Crystal	Case	Theory	Remark	La solution energy with hexagonal La₂O₃ as reactant and monoclinic ZrO₂ as product [eV per La]
slab model of the orthorhombic Pca21 ZrO₂ (111) surface (free-standing, 6 cation layers)	polar axis c, OH⁻ and H⁺ added on the positive and negative faces (1 × each), co-doped 2 La for Zr and 1 O vacancy per 46 Å² cell, dopants in the negative face's top cation layer	one-shot HSE06 on r2SCAN+rVV10 orbitals and geometries	not checked against measurements; includes a lasting rearrangement of the host	-0.747